First-principles data

According to harmonic transition-state theory on r2SCAN+rVV10//rev-vdW-DF2, the decomposition of CO* into C* and O* over Rh(211) with a pre-existing adlayer of 9.4 CO/nm² (lateral cell area: 1.07 nm²) (remark: the same calculation in rev-vdW-DF2 missed its lab check on clean surfaces' barriers; the barrier may be too high, as the path starts above the reactants' lowest state; the slab's lower magnetic state isn't used) has a log10(kf/s⁻¹) at 200 °C of -14.1, a log10(kf/s⁻¹) at 300 °C of -9.4, a log10(kf/s⁻¹) at 400 °C of -6.2, a base-10 logarithm of the per-site reverse rate constant in s⁻¹ at 300 °C and unit coverages of -0.7 and a log10 of the reactive sticking coefficient at 300 °C, neglecting site blocking by the layer of -10.5.
At the rev-vdW-DF2 level, solid In(C9H16NO2)3 (C9H16NO2 has SMILES CCOCCN=C(C)C=C(C)[O-]) (molecular crystal, space group P21/c, Z = 4 in the primitive cell, hypothetical structure based on the Ga analogue) (remark: this method missed its lab check on differences between like compounds; this functional's sublimation energies depend on the pseudopotentials) shows a sublimation energy at 0 K without ZPE of 171.7 kJ mol⁻¹, an enthalpy of sublimation at 298 K, estimated as the static sublimation energy minus 2RT of 166.8 kJ mol⁻¹, a crystal dissociation energy into unrelaxed monomers of 186.1 kJ mol⁻¹ and an energy change on relaxing an isolated molecule from its crystal geometry of -14.4 kJ mol⁻¹.
According to RPBE ΔSCF on r2SCAN+rVV10 geometries, a surface W atom (bonded to 10 W, and to O of the adsorbate; 0.2 Å above the adsorbate-free surface's top heavy atom) beside reacted WOCl4 (split into ClOW (on W) and 3 × Cl (on W)) on bare W(110) (coverage 0.88 per nm²) (remark: its lab check passed, but had no case like this; other products may be lower) has a BE(W 4f7/2) relative to the Fermi edge with single-line experimental calibration of 31.69 eV and a binding energy offset of the tungsten 4f7/2 photoemission peak from the substrate's own peak of 0.30 eV.
According to PBE0-D3(BJ)//ωB97X-D3(BJ), the gas-phase dissociative ionization e⁻ + Mn(SiH3)(CO)4 → Mn(CO)4 + SiH3⁺ + 2 e⁻ (remark: not checked against measurements; a ground state's spin is unsure) has a thermodynamic threshold energy at 0 K of 10.63 eV.
At the LAK with a full core hole on r2SCAN geometries level, an O atom (of a hydroxyl; neighbours Zn at 1.90 Å (which has 4 O), In at 2.14 Å (5 O); H at 0.972 Å; 0.97 Å from the defect) at interstitial H (charge +1; as a hydroxyl; nearest metals Zn at 2.5 Å, In at 2.7 Å, Zn at 3.0 Å, Zn at 3.1 Å and Ga at 3.4 Å) in InGaZnO4 (amorphous, low density, 5.24 g/cm³) (remark: such values missed their lab check; a learned potential made the glass; includes a lasting rearrangement of the glass) shows an oxygen K-edge absorption threshold shift ΔE relative to the same atom in the absence of the defect of 1.82 eV and an E_centroid(with defect) − E_centroid(without defect) for the same atom's O K-edge absorption of 0.67 eV.
At the PBEsol level, randomly distributed Ti_Al substitutional defects in NiAl (Pm-3m) (11.8 defects per 100 lattice sites, i.e. 24% of the Al sublattice) shows an electronic density of states at the Fermi energy, N(EF) of 0.50 states/(eV atom).
According to HSE06 on r2SCAN+rVV10 geometries, Mg/Si co-doped rocksalt Al0.67Sc0.33N with 8.33% Mg and 8.33% Si on the cation sites (fully relaxed Al24Sc16Si4Mg4N48 supercell, one special quasi-random structure) (remark: the same calculation in r2SCAN+rVV10 missed its lab check) has a relative energy with respect to the wurtzite phase of 140.3 meV per formula unit.
According to HSE06, the Y-Ti pair (Y_Zr–Ti_Zr) in m-ZrO2 (charge 0, spin 1/2, about C1 symmetry, nucleus: O with 3 Zr at 2.05 to 2.17 Å, 2.7 Å from the atom with the most spin) (remark: a lower, rearranged state exists) has a spin-up minus spin-down p occupation in the atom's PAW sphere of 0.031 electrons.
According to r2SCAN, an In atom (bonded to 6 O; 2.71 Å from the defect) at interstitial H (charge -1; as a hydroxyl; nearest metals In at 2.6 Å, In at 2.7 Å, In at 2.7 Å, In at 2.7 Å and In at 2.9 Å) in In2O3 in the amorphous state (remark: such values missed their lab check, which had only other elements; a learned potential made the glass; it may ionize in a larger cell; metals trap two of the electrons, and in HSE06 such forms are almost never as stable as charge +1) has a C_Q(¹¹⁵In) of 85 MHz and a quadrupolar asymmetry parameter ηQ of 0.51.
At the PBEsol (partly with r2SCAN force constants) + T-matrix level, the O vacancy in corundum (Al2O3) (neutral charge state) (remark: not checked against measurements; a lower structure may have been missed; this charge state may not be the stable one) shows a lowest resonant phonon-scattering frequency, sharp or broad, from the scattering phase shifts of 5.5 THz.
According to ωB97M-V//ωB97X-D3(BJ), the gas-phase reaction WO2Cl2 + CH3CH2OH → WO2(CH3CH2O)Cl + HCl (remark: this method missed its lab check on activation energies) has an enthalpy of the singlet transition state relative to the separated reactants at 298 K of 12.6 kJ mol⁻¹.
At the r2SCAN+rVV10 level, the band of the antisymmetric deformation of CH3 bonded to C (8 modes per cell) at the reacting site after the step O-SiMe3* + [AlMe2(OiPr)]2 → O-Al2Me3(OiPr)2* + SiMe4 (earlier: SiMe3(NMe2) binds at O-H and loses NMe2 as HNMe2) on α-cristobalite SiO2(101) with 4.9 single silanols per nm² (1.6 nm² cell) (remark: such values missed their lab check in r2SCAN+rVV10; the product may have lower forms) shows an ω_harm (lowest mode of the band) of 1468 cm^-1 and a harmonic wavenumber of the highest mode in the band of 1497 cm^-1.